Calculated properties

Ga2InAs2Sb (space group I-4m2, tetragonal), (100) surface plane, d_slab = 10.5 Å
functional: LDA
calculated smallest direct gap: 0.414 eV

Al2MgBa2As4 (space group C2/m, monoclinic), (010) surface plane, d_slab = 4.0 Å
functional: r2SCAN
mean distance to the nearest neighbour: 2.557 Å
distance between the film's outermost nuclei: 4.244 Å
shortest distance between two atoms: 2.323 Å

MnIr5 (space group Cmmm)
functional: SevenNet-l3i5 (machine-learned potential)
bulk modulus: 296 GPa

Al6Ga2Ag3 (space group R-3m, rhombohedral), point defect Pb_Al (next to 9 Al and 3 Ga), 1 in every 24 substituted
functional: r2SCAN
remark: doubtful
density of states within about 0.4 eV of the Fermi level: 0.314 states/eV per atom

Cu2Pd3O8 (space group Imm2)
functional: WC
density of states within about 0.4 eV of the Fermi level: 0.425 states/eV per atom

Al2SbBi (space group I-42d, tetragonal), (110) surface plane, d_slab = 13.3 Å
functional: PBEsol
surface energy: 0.6 J/m²

MnY2AsO8 (space group I-4m2, tetragonal), neutral point defect V_O (next to 1 Mn), simulation box of 36 atoms
functional: r2SCAN+rVV10
net spin moment of the cell: 8 μB
largest spin moment on one atom: 3.021 μB

ordered W0.5Mo0.5STe (space group Pm, monoclinic), free-standing 2D crystal, 1 layer thick
functional: HSE06+D3(BJ)
remark: doubtful
ionization potential: 6.2 eV

Au4ZrSc5 (space group P4/mmm, tetragonal), (110) surface plane, d_slab = 9.4 Å
functional: PBEsol
work function: 3.6 eV

Ga2Ag3 (space group R-3, rhombohedral), (0001) surface plane, d_slab = 10.7 Å
functional: MS-PBEl
work function: 3.9 eV

CsHPtF6 (space group C2, monoclinic), neutral point defect F_i, simulation box of 36 atoms
functional: r2SCAN
largest shift of a host atom: 1.743 Å

In2MgSr2 (space group P4/mbm, tetragonal)
functional: HISS
density of states within about 0.2 eV of the Fermi level: 0.550 states/eV per atom

HfBaAs2O8 (space group P-3, trigonal), point defect Ge_As, 1 in every 6 substituted
functional: r2SCAN
net spin moment of the cell: 1 μB
largest spin moment on one atom: 0.500 μB

BiCaO2I (space group Cmcm, orthorhombic), (110) surface plane, d_slab = 20.9 Å
functional: TM
remark: doubtful: it includes the strain energy of another functional's geometry
surface energy: 0.7 J/m²

Co2HfP2 (space group P-3m1, trigonal), neutral point defect N_i, 30-site supercell, all Δμ = 0 relative to the elemental phases
functional: r2SCAN
remark: doubtful
formation energy: 1.2 eV

ordered Cs0.5Na0.5Li2Bi (space group P3m1, trigonal)
functional: LDA
remark: doubtful: it includes the strain energy of another functional's geometry
energy of mixing from CsNa5Bi2 and CsLi5Bi2 in the P3m1 structure: 3.335 meV/atom

NbPdGe (space group P-62m), neutral Nb-on-Pd antisite, 27-atom cell
functional: r2SCAN
mean outward shift of the defect site's first shell of neighbours: 0.107 Å
largest shift of a host atom: 0.160 Å

chalcopyrite AlCuS2 (space group I-42d, tetragonal), point defect P_Cu, 1 in every 8 substituted
functional: r2SCAN
lattice constant a: 5.320 Å
lattice constant c: 10.58 Å
mean distance from the doped site to its 4 nearest neighbours: 2.478 Å
change in volume per atom: 1.826 %

Ba4TeI4 (space group C2/m, monoclinic), (001) surface plane, d_slab = 10.3 Å
functional: HSE06
remark: doubtful: this k-mesh is coarse for a metal
work function: 2.4 eV

Ni3Pt2 (space group I4/mmm, tetragonal), (101) surface plane, d_slab = 7.9 Å
functional: PBEsol
net magnetic moment: 0.5 μB per atom

NbIr (space group P4/mmm), Lu substituting for Nb, 1 in 16
functional: r2SCAN+SOC
density of states within about 0.4 eV of the Fermi level: 0.811 states/eV per atom

Al5Ga2P4Sb3 (space group R3m, rhombohedral)
functional: r2SCAN
lattice constant a: 4.074 Å
lattice constant c: 70.18 Å

ordered Ta0.5Nb0.5Au (space group Cmm2, orthorhombic), (010) surface plane, d_slab = 6.3 Å
functional: r2SCAN
mean distance to the nearest neighbour: 2.825 Å
distance between the film's outermost nuclei: 4.372 Å
shortest distance between two atoms: 2.774 Å

Zn5MgSSe5 (space group Pm, monoclinic), neutral point defect V_Se (site 3 of 5), simulation box of 24 atoms
functional: sX-LDA
calculated widest gap near the Fermi level: 1.534 eV
calculated gap between filled and empty levels: 1.534 eV

PtCs2F6 (space group P-3m1, trigonal), (11-20) surface plane, d_slab = 6.2 Å
functional: PET-MAD-S 1.6 (machine-learned potential)
surface energy: 0.4 J/m²

Ca2Ge3O8 (space group C2/m, monoclinic)
functional: PBEsol
remark: without LO-TO splitting
highest zone-center phonon frequency: 683 cm⁻¹

UCd2O5 (space group C2/c), neutral O vacancy (site 3 of 3), 32-atom cell
functional: PBEsol
mean outward shift of the defect site's first shell of neighbours: -0.270 Å
largest shift of a host atom: 0.589 Å

RhNiSi2 (space group P4mm), Pt substituting for Ni, 1 in 8
functional: r2SCAN
density of states within about 0.4 eV of the Fermi level: 0.347 states/eV per atom

MgLa2Co2 (space group P4/mbm)
functional: PET-OMat-S (machine-learned potential)
shear modulus (Hill average): 23.39 GPa
Young's modulus (Hill average): 60.58 GPa
elastic constant C11: 65.51 GPa
elastic constant C12: 40.17 GPa
elastic constant C13: 35.88 GPa
elastic constant C33: 92.28 GPa

ScCoSn4 (space group Fmmm), neutral Sc-on-Sn antisite (site 2 of 2), 24-atom cell, from the pure elements
functional: PET-MAD-S 1.6 (machine-learned potential)
formation energy: -1.2 eV

Co8MoTaTi2 (space group Pmm2, orthorhombic), point defect Mg_Ti (next to 12 Co, 2 Ta and 2 Ti), 1 in every 4 substituted
functional: r2SCAN
remark: doubtful
substitution energy: 0.7 eV

ZnAgSc4 (space group P4/mmm, tetragonal), (110) surface plane, d_slab = 9.2 Å
functional: r2SCAN
work function: 3.2 eV